First-principles data

Bi2SiO5 in Cmc21, -0.5% biaxial strain in the (100) plane by DFT (r2SCAN) -> lowest q = 0 optical phonon frequency ν_opt (minus sign if imaginary) 54.88 cm⁻¹, average high-frequency dielectric constant 4.563, directionally averaged long-wavelength refractive index 2.136